Crystal & Symmetry & System & Functional & Nearest-neighbour distance d$_{NN}$ of I (neighbour: Mg), charge +1 [angstrom] & Displacement of I from the lattice site in charge state +1 [angstrom] \\
\hline
cubic ordered Mg$_{0.25}$Zn$_{0.75}$Se & P$\bar{4}$3m & I dopant on a Se site (ISe), atomically ordered alloy & HSE & 2.79 & 0.01 \\